formula, symmetry, system, theory, result
C2H4N2Te2, #14, -, HISS+SOC, calculated band gap 1.86 eV
Hf2ZrSiC4, #156, P3m1 order with 30% unlike pairs, r2SCAN, volume 14.6 Å³/atom
CsH3Cd2S2O10, C2/m, -, PBEsol, transverse speed of sound in a polycrystal 2.144 km/s; elastic Debye temperature 304.3 K
RaMoF6, #166, -2% biaxial strain in the (11-20) plane, HSE06, calculated band gap 2.25 eV
Ti5Mo3C2N2, #5, -, PET-OMat-S (machine-learned potential), formation energy -0.75 eV/atom
Ni2CuIn4, #166, -, PBEsol, formation energy -0.04 eV/atom
Zr2BC, #63, -, PET-OMat-S (machine-learned potential), shear modulus (Hill average) 118.5 GPa; Young's modulus (Hill average) 292.8 GPa; Poisson's ratio (Hill average) 0.235; longitudinal speed of sound in a polycrystal 7.357 km/s; transverse speed of sound in a polycrystal 4.330 km/s; elastic Debye temperature 600.4 K
Ta3V2Ni, #65, -, SCAN+rVV10, density of states within about 0.2 eV of the Fermi level 1.107 states/eV per atom